According to optPBE-vdW, a Cl-for-S substitution (site 2 of 2) in BaHf₄S₈ (space group R3̄m) (1 in 16) has a density of states within about 0.4 eV of the Fermi level of 0.376 states/eV per atom.